According to r2SCAN, K₂Pt₂Ge (C222₁) has a mean atomic volume of 24.7 Å³ per atom.